DFT results

AlCuSe₂ (R3̄m) by SevenNet-l3i5 (machine-learned potential) → bulk modulus B 62 GPa [experimental value: AlCuSe2 (chalcopyrite, I-42d): bulk modulus 84 GPa]
ZnSiN₂ (R3m), (112̄0) in-plane biaxial strain of +4.5% by PBEsol → bulk modulus B 115 GPa
V₂W (Fd3̄m) by PBEsol → bulk modulus B 251 GPa
Rb₂CsI₃ (P3̄m1) by PBEsol → bulk modulus B 13 GPa
Sr₄SeO₃ (Pm3̄m) by PBEsol → bulk modulus B 68 GPa
SnSr₂ (Pnma) by PET-OMAD-S (machine-learned potential) → bulk modulus B 25 GPa
RuNbWTa (F4̄3m) by MACE-MPA-0 (machine-learned potential) → bulk modulus B 327 GPa
PtHfSi (F4̄3m) by vdW-DF-C09 → bulk modulus B 183 GPa